Compound; Case; Functional; Remark; Result
bare RuAl(110); ordered monolayer of the thiol C4H10S (R-SH → RS* + ½ H2, R = butyl), 3.99 molecules per nm², 1 per cell; optB88-vdW on rev-vdW-DF2 geometries; "not checked against measurements; r2SCAN+rVV10's magnetism here may be an artefact"; reaction energy per molecule (from the uncoated surface and the gas, negative if favourable) -2.48 eV
hydroxylated monoclinic HfO₂(001) at a bridging-OH density of 7.6 nm⁻²; ordered monolayer of the aminosilane C12H29NSi (O-H* + R-SiMe2(NMe2) → O-SiMe2R* + HNMe2, R = octyl), 2-molecule cell, 2.53 molecules/nm²; r2SCAN+rVV10 on rev-vdW-DF2 geometries; not checked against measurements; reaction energy per molecule (from the uncoated surface and the gas, negative if favourable) -1.35 eV
bare Al(111) substrate; ordered monolayer of the alcohol C18H38O (R-OH → RO* + ½ H2, R = octadecyl), 1-molecule cell, 3.63 molecules/nm²; optB88-vdW on rev-vdW-DF2 geometries; "not checked against measurements; a thicker slab binds a little more weakly"; reaction energy per molecule (from the uncoated surface and the gas, negative if favourable) -3.28 eV
bare hexagonal La2O3(0001); ordered monolayer of the phosphonic acid C10H6F17O3P (R-PO(OH)2 → RPO3H* + H*, R = 1H,1H,2H,2H-perfluorodecyl, H* on a surface anion), 3.74 molecules per nm², 2 per cell; BEEF-vdW on rev-vdW-DF2 geometries; "not checked against measurements; protons moved, so the layer isn't quite the equation's product; includes a rearrangement of the surface"; reaction energy per molecule (from the uncoated surface and the gas, negative if favourable) -3.68 eV
bare Cu(100); ordered monolayer of the sulfonic acid C10H5F17O3S (R-SO3H → RSO3* + ½ H2, R = 1H,1H,2H,2H-perfluorodecyl), 2.25 molecules per nm², 1 per cell; rev-vdW-DF2; not checked against measurements; "reaction energy per molecule (from the uncoated surface and the gas, negative if favourable) -1.81 eV; reaction energy per area (from the uncoated surface and the gas, negative if favourable) -4.1 eV/nm²; work function of the uncoated surface 4.81 eV"
clean (101̄0) facet of GaN; ordered monolayer of the carboxylic acid C19H38O2 (R-COOH → RCOO* + H*, R = octadecyl, H* on a surface anion), 2-molecule cell, 2.43 molecules/nm²; rev-vdW-DF2; not checked against measurements; "reaction energy per molecule (from the uncoated surface and the gas, negative if favourable) -4.73 eV; reaction energy per area (from the uncoated surface and the gas, negative if favourable) -11.5 eV/nm²"
clean (100) facet of TiN; ordered monolayer of the thiol C6HF5S (R-SH → RS* + ½ H2, R = pentafluorophenyl), 2-molecule cell, 3.74 molecules/nm²; r2SCAN+rVV10 on rev-vdW-DF2 geometries; not checked against measurements; "reaction energy per molecule (from the uncoated surface and the gas, negative if favourable) -1.92 eV; work function of the uncoated surface 2.80 eV"
clean rutile GeO₂(110) slab; ordered monolayer of the phosphonic acid C18H39O3P (R-PO(OH)2 → RPO3H* + H*, R = octadecyl, H* on a surface anion), 1-molecule cell, 2.8 molecules/nm²; rev-vdW-DF2; "not checked against measurements; sensitive to the slab's thickness"; "reaction energy per molecule (from the uncoated surface and the gas, negative if favourable) -4.36 eV; reaction energy per area (from the uncoated surface and the gas, negative if favourable) -12.2 eV/nm²"
bare Ir(111) substrate; ordered monolayer of the sulfonic acid C4H10O3S (R-SO3H → RSO3* + ½ H2, R = butyl), 2-molecule cell, 4.49 molecules/nm²; rev-vdW-DF2; "not checked against measurements; a thicker slab probably binds a little more strongly"; "reaction energy per molecule (from the uncoated surface and the gas, negative if favourable) -1.18 eV; reaction energy per area (from the uncoated surface and the gas, negative if favourable) -5.3 eV/nm²"
bare Ag(111) substrate; ordered monolayer of the phosphonic acid C6H7O3P (R-PO(OH)2 → RPO3* + H2, R = phenyl), 2-molecule cell, 4.63 molecules/nm²; BEEF-vdW on rev-vdW-DF2 geometries; not checked against measurements; "reaction energy per molecule (from the uncoated surface and the gas, negative if favourable) 0.50 eV; work function of the uncoated surface 4.65 eV"
bare Pt(111); ordered monolayer of the amine C12H27N (R-NH2 → RNH2*, R = dodecyl), 3.75 molecules per nm², 1 per cell; optB88-vdW on rev-vdW-DF2 geometries; not checked against measurements; reaction energy per molecule (from the uncoated surface and the gas, negative if favourable) -2.44 eV
bare rutile SnO2(110); ordered monolayer of the sulfonic acid C10H5F17O3S (R-SO3H → RSO3* + H*, R = 1H,1H,2H,2H-perfluorodecyl, H* on a surface anion), 3.11 molecules per nm², 2 per cell; optB88-vdW on rev-vdW-DF2 geometries; "not checked against measurements; sensitive to the slab's thickness"; reaction energy per molecule (from the uncoated surface and the gas, negative if favourable) -3.72 eV
4H-SiC(0001), with one OH on each top Si atom; ordered monolayer of the silanetriol C12H25F3O3Si (O-H* + R-Si(OH)3 → O-Si(OH)2R* + H2O, R = 12,12,12-trifluorododecyl), 4.07 molecules per nm², 1 per cell; r2SCAN+rVV10 on rev-vdW-DF2 geometries; "not checked against measurements; on the hexagonally stacked one of this polytype's two terraces; the silanes aren't cross-linked"; reaction energy per molecule (from the uncoated surface and the gas, negative if favourable) -1.44 eV
clean (101̄0) facet of AlN; ordered monolayer of the carboxylic acid C9H18O2 (R-COOH → RCOO* + H*, R = octyl, H* on a surface anion), 2-molecule cell, 2.59 molecules/nm²; BEEF-vdW on rev-vdW-DF2 geometries; not checked against measurements; reaction energy per molecule (from the uncoated surface and the gas, negative if favourable) -4.83 eV
bare Co(0001) substrate; ordered monolayer of the carboxylic acid C7H5F9O2 (R-COOH → RCOO* + ½ H2, R = 1H,1H,2H,2H-perfluorohexyl), 1-molecule cell, 3.17 molecules/nm²; rev-vdW-DF2; not checked against measurements; "reaction energy per molecule (from the uncoated surface and the gas, negative if favourable) -1.42 eV; reaction energy per area (from the uncoated surface and the gas, negative if favourable) -4.5 eV/nm²; work function of the uncoated surface 5.23 eV"
bare Ni(111); ordered monolayer of the thiol C11H24OS (R-SH → RS* + ½ H2, R = 11-hydroxyundecyl), 3.85 molecules per nm², 1 per cell; optB88-vdW on rev-vdW-DF2 geometries; not checked against measurements; reaction energy per molecule (from the uncoated surface and the gas, negative if favourable) -2.96 eV